{"formula": "Au₄Cu₂Ba₃", "sg": "C2/m, no. 12", "xc": "DFT-r2SCAN", "abs. cross section per particle volume (small sphere in water, 400–700 nm) [μm²/μm³]": 24, "abs. cross section per particle volume (small sphere in water, 700–1350 nm) [μm²/μm³]": 9.8}
{"formula": "LaRu2Ga2B", "sg": "P4/mmm", "xc": "DFT-r2SCAN", "remark": "metallic, and in good metals electrons carry most of the heat", "κe (Wiedemann–Franz, 300 K) [W m-1 K-1]": 28, "B/G ratio": 1.44, "longitudinal wave velocity [km/s]": 5.84, "vt [km/s]": 3.51, "average acoustic velocity [km/s]": 3.88, "Debye characteristic temperature [K]": 453, "minimum lattice thermal conductivity κ_min [W m-1 K-1]": 1.1}